DFT results

rVV10 predicts that B2 MnPd in Pm-3m (+1.8% shear strain between [110] and [001]) (remark: not the ground state) has a magnetic moment of 2.19 μB/atom.
DFT (LDA) predicts that the copper silver aluminum selenide CuAgAl2Se4 in I-4 has a longitudinal speed of sound in a polycrystal of 4.589 km/s, a transverse speed of sound in a polycrystal of 2.215 km/s and an elastic Debye temperature of 264.6 K.
PET-OMAD-S (machine-learned potential) gives LaCaAsTe in R3m a shear modulus (Hill average) of 23.41 GPa, a Young's modulus (Hill average) of 59.36 GPa, an elastic constant C11 of 72.54 GPa, an elastic constant C12 of 22.75 GPa, an elastic constant C13 of 32.72 GPa and an elastic constant C33 of 62.48 GPa.
DFT (LDA) predicts that Ga2Au2SeTe3 in C2 has a volume of 27.3 Å³/atom.
DFT (PBEsol) gives Al8NP7 in P-4m2 an elastic constant C13 of 72.51 GPa, an elastic constant C33 of 134.2 GPa, an elastic constant C44 of 65.02 GPa, a Poisson's ratio (Hill average) of 0.276, a Vickers hardness (empirical estimate) of 7.493 GPa and a longitudinal speed of sound in a polycrystal of 8.071 km/s.
r2SCAN+rVV10 gives InGeTe in R-3m a density of 5.606 g/cm³, a mean distance to the nearest neighbour of 2.657 Å, a lattice constant a of 4.190 Å, a lattice constant c of 36.82 Å and a mean distance from the Ge site to its 4 nearest neighbours of 2.558 Å.
Stillinger-Weber (force field) predicts that Hg4SSeTe2 in I-42m (+2.4% uniaxial strain along [110]) has an energy relative to the unstrained cell of 2.407 meV/atom and a uniaxial stress, positive in tension of 1.095 GPa.
LDA+SOC predicts that CaMgBiH in P4/nmm has a lowest optical phonon at the zone centre (negative if imaginary) of 63.53 cm⁻¹.